We ran r2SCAN meta-GGA on Ho3Sb5O12 [I-43m] and found that its shear modulus is 48 GPa and its Young's modulus is 119 GPa.
We ran HSE06 hybrid DFT on NaCmGe38Se8S32 [P-1] and found that its calculated band gap is 0.72 eV.
When NaLuO2 [R-3m] is calculated with r2SCAN meta-GGA, the shear modulus is 66 GPa and the Young's modulus is 163 GPa.
When ScFeRh2 [Fm-3m] is calculated with r2SCAN meta-GGA, the density is 8.57 g/cm³, the cohesive energy is 5.51 eV/atom and the states at Fermi level is 0.446 per eV per atom.
We ran r2SCAN meta-GGA on BaPb2Ti2O7 [Imm2] and found that its density is 7.42 g/cm³, its energy above competing phases is 42 meV/atom and its cohesive energy is 5.71 eV/atom.
We ran r2SCAN meta-GGA on the (11-1) facet of Na8GaAl4HSi6BO26F [P1] (remark: may be polar) and found that its surface energy is 1.00 J/m².
When ordered ScTe0.75Se0.25 [Cmmm] is calculated with r2SCAN meta-GGA, the shear modulus is 33 GPa and the Young's modulus is 86 GPa.
When LaBiAl2O6 [Pmc21] is calculated with HSE06 hybrid DFT, the calculated least direct gap is 5.12 eV, the density is 7.56 g/cm³ and the energy above competing phases is 46 meV/atom.
When the (001) surface of Cd14GeTe16 [P-42m] is calculated with r2SCAN+rVV10, the surface energy is 0.48 J/m².
When SiS2 [P-31c] is calculated with HSE06 hybrid DFT, the calculated least direct gap is 2.31 eV.
We ran HSE06 hybrid DFT on CdSn23O36 [P1] and found that its calculated band gap with spin-orbit coupling is 2.84 eV.
When TiMnNi4Cu3Al5 [R3m] is calculated with r2SCAN meta-GGA, the energy of formation is -0.47 eV per atom.
When Gd8Fe7O24 [P-1] is calculated with r2SCAN meta-GGA, the shear modulus is 70 GPa and the Young's modulus is 184 GPa.
When the (101) surface of Li5InO4 [Pmmn] is calculated with RPBE (remark: relaxed again to a volume 8% larger than its try's), the adsorption energy of H by RPBE is 0.28 eV.
We ran r2SCAN meta-GGA on ScRh3Ge2 [P63/mmc] and found that its net moment is 0.00 μB per atom.
When Rb4Li3CuSe2S2 [P-4m2] is calculated with rev-vdW-DF2, the energy of formation is -1.11 eV per atom.
We ran r2SCAN meta-GGA on Mg2Pa2O7 [Fd-3m] and found that its bulk modulus is 163 GPa.
When the (10-11) surface of Ta4AlC3 [P63/mmc] is calculated with r2SCAN meta-GGA, the surface energy is 2.47 J/m².
When LiBaPd [Pnma] is calculated with r2SCAN meta-GGA, the net moment is 0.00 μB per atom.
We ran r2SCAN meta-GGA on V2W10N13 [I4/mmm] and found that its bulk modulus is 338 GPa.
When Sr5NiCu4 [Cmcm] is calculated with r2SCAN meta-GGA, the density is 4.49 g/cm³, the energy above competing phases is 53 meV/atom, the cohesive energy is 2.94 eV/atom and the states at Fermi level is 0.51 per eV per atom.
We ran r2SCAN+U on LuCoO3 [P63cm] (remark: the magnetic order is undecided) and found that its largest atomic moment is 1.89 μB, its magnetisation is 0.00 T, its size of the spin polarisation at Fermi level is 0.00 % and its lead of parallel spins over the best other order is 0.0 meV per magnetic atom.
We ran HSE06 with spin-orbit coupling where it matters, at 300 K on Ag4HgGe2S7 [Cc] and found that its density-of-states mass of the holes in HSE06 is 2.97 mₑ.
When the (201) surface of Fe3B2 [P4/mbm] is calculated with r2SCAN meta-GGA, the surface energy is 2.51 J/m².